Calculated properties

According to PBEsol, Pd_5 cluster adsorbed on a freestanding MoS₂ monolayer with a top-side S vacancy concentration of 1/16 (non-reacted adsorption configuration) (remark: the same calculation in r2SCAN+rVV10 missed its lab check; the flat form isn't level) has an E_upright/heaped − E_flat of 0.22 eV.
According to rev-vdW-DF2, a cluster of 2 Ru atoms on α-cristobalite SiO₂(101) terminated by 2.4 OSi(CH3)3 and 2.4 OH groups per square nanometer (non-reacted adsorption configuration) (remark: the same calculation in r2SCAN+rVV10 missed its lab check; may include a change of the surface itself; an atom lies within the surface; rests on an intact structure that is metastable against reacting with the surface; the flat form isn't level) has an E_upright/heaped − E_flat of 0.16 eV.
At the rev-vdW-DF2 level, Re_2 on one layer of hexagonal BN (h-BN) (non-reacted adsorption configuration) (remark: the same calculation in r2SCAN+rVV10 missed its lab check; the flat form may be barely stable, or a saddle) shows an E_upright/heaped − E_flat of -0.32 eV.
At the r2SCAN+rVV10 level, a 2-atom Zn cluster on bare NiAl(110) (unreacted with the surface) (remark: this method missed its lab check) shows an E_upright/heaped − E_flat of 0.86 eV.